Crystal; Space group; Functional; Magnetic moment [μB/atom]
Rh2ZrGa; I4/mmm, #139; r2SCAN; 0.00